Simulation summary

Zn at the Ru(0001)/TiN(111) coincidence interface with N-terminated TiN, interfacial solute density of one atom per 1.01 nm², 16:13 surface cells in coincidence at 13.9°, TiN side strained by 0.3% and 0.3% / r²SCAN (remark: not checked against measurements; an idealized interface, with no sites tried inside the TiN) / free-surface segregation energy, solute on the TiN fracture surface, referenced to a substitutional site in bulk ruthenium (negative if bound): -1.07 eV
Al impurity at the (10-13) symmetric tilt boundary with [1-210] tilt axis in hexagonal close-packed Ru, one segregated atom for every 0.67 nm² of boundary / r²SCAN (remark: not checked against measurements; the host has moments that may be an artifact) / ΔE$_{seg}$,FS from substitutional bulk Ru, minimum-energy site on either fracture surface, negative if bound: -1.25 eV
P at the coincidence interface of Ru(0001) with β-Si3N4(0001), one solute atom per 1.58 nm², matched at 25:3 surface cells, rotated by 30°, Si3N4 strained by 2.6% and 2.6% / r²SCAN (remark: not checked against measurements; an idealized interface, with no sites tried inside the Si3N4; includes a transfer of charge that parted faces wouldn't have) / free-surface segregation energy, solute on the Si$_3$N$_4$ fracture surface, referenced to a substitutional site in bulk ruthenium (negative if bound): -0.57 eV
tantalum at the coincidence-lattice interface between Ru(0001) and the Si-terminated (111) face of cubic 3C-SiC, interfacial solute density of one atom per 0.76 nm², 4:3 surface cells in coincidence at 30°, SiC side strained by 1.4% and 1.4% / r²SCAN (remark: not checked against measurements; an idealized interface, with no sites tried inside the SiC; a lower, rearranged form on a fracture surface isn't counted) / surface segregation energy, substitutional solute in bulk Ru to the Ru fracture surface, negative if bound: -0.40 eV
W at the coincidence-site interface formed by Ru(0001) and WC-structure TaN(0001) with N termination, interfacial solute density of one atom per 1.01 nm², 16:13 surface cells in coincidence at 13.9°, TaN side strained by 2.2% and 2.2% / r²SCAN (remark: not checked against measurements; an idealized interface, with no sites tried inside the TaN; may not be fully relaxed; the fracture surfaces are metastable) / free-surface segregation energy, solute on the TaN fracture surface, referenced to a substitutional site in bulk ruthenium (negative if bound): -0.01 eV
cobalt at the (0001)/(0001) ruthenium–titanium coincidence interface, solute coverage 1 atom per 1.01 nm², 16:13 coincidence cell, 13.9° rotation, Ti strained 2.2% and 2.2% / r²SCAN (remark: not checked against measurements; an idealized interface, with no sites tried inside the Ti; the conductor would break within itself first) / surface segregation energy, substitutional solute in bulk Ru to the Ru fracture surface, negative if bound: -0.44 eV